Calculated properties

Formula	Case	Method	Remark	0 K thermochemical threshold energy [eV]
capture of a free electron by vapor-phase GaCl₂(AsH₃) with dissociation to GaCl₂⁻ + AsH₃	-	ωB97M-V//ωB97X-D3(BJ)	not checked against measurements	-2.80
e + TaHF → H + TaF+ + 2e (dissociative ionization, gas phase)	-	ωB97M-V//ωB97X-D3(BJ)	not checked against measurements; a ground state's spin is unsure	10.43
gas-phase dissociative ionization e⁻ + HfCp(OMe)3 → Hf(OMe)3⁺ + Cp + 2 e⁻	-	ωB97M-V//ωB97X-D3(BJ)	not checked against measurements	10.16
gas-phase ion-pair formation e⁻ + Mo(CO)2(PMe3) → Mo(CO)(PMe3)⁻ + CO⁺ + e⁻	-	PBE0-D3(BJ)//ωB97X-D3(BJ)	not checked against measurements; a ground state's spin is unsure	16.14
e + SiF₂(OSiH₃) → F + SiF(OSiH₃)+ + 2e (dissociative ionization, gas phase)	-	PBE0-D3(BJ)//ωB97X-D3(BJ)	not checked against measurements	13.92
gas-phase dissociative attachment (e + Co(SiH₃) → SiH₃ + Co⁻)	-	r2SCAN-D4//ωB97X-D3(BJ)	not checked against measurements	1.50
gas-phase dissociative ionization e⁻ + TaMeCl4 → TaMeCl3⁺ + Cl + 2 e⁻	-	r2SCAN-D4//ωB97X-D3(BJ)	not checked against measurements	10.65
the gas-phase ion-pair formation e⁻ + BH2(PH3) → BH2⁻ + PH3⁺ + e⁻	-	PBE0-D3(BJ)//ωB97X-D3(BJ)	not checked against measurements; a ground state's spin is unsure	11.03
gas-phase dissociative ionization e⁻ + MeOH → OCH3⁺ (rearranged) + H + 2 e⁻	parent molecule: methanol	r2SCAN-D4//ωB97X-D3(BJ)	-	11.59
the gas-phase dissociative electron attachment e⁻ + HNMe2 → NHMe⁻ + CH3	parent molecule: dimethylamine	r2SCAN-D4//ωB97X-D3(BJ)	not checked against measurements	2.80
gas-phase dissociative ionization e⁻ + SnHMe → SnMe⁺ + H + 2 e⁻	-	ωB97M-V//ωB97X-D3(BJ)	not checked against measurements	9.32
gas-phase Br⁺ formation via e⁻ + SBr → S + Br⁺ + 2e⁻	-	CCSD(T)//ωB97X-D3(BJ)	not checked against measurements	14.06
the gas-phase dissociative electron attachment e⁻ + BFCl → BCl⁻ + F	-	PBE0-D3(BJ)//ωB97X-D3(BJ)	not checked against measurements	5.46
the gas-phase dissociative ionization e⁻ + MnOF2 → MnF2 + O⁺ + 2 e⁻	-	B2GP-PLYP-D3(BJ)//ωB97X-D3(BJ)	not checked against measurements; the double hybrid and the other functionals disagree; spin-contaminated	15.32
gas-phase dissociative electron attachment e⁻ + Sc(SiMe3)Cl2 → Sc(SiMe3)Cl + Cl⁻	-	PBE0-D3(BJ)//ωB97X-D3(BJ)	not checked against measurements	1.67
the gas-phase dissociative electron attachment e⁻ + Zr(NMe2)(OH)3 → Zr(NMe2)(OH)2 + OH⁻	-	r2SCAN-D4//ωB97X-D3(BJ)	not checked against measurements	3.56